When the gas-phase oxidative addition Ir(MeCp) + HBr → IrH(MeCp)Br is calculated with ωB97X-D3(BJ), the Hirshfeld charge of the iridium atom in the product is 0.11 e.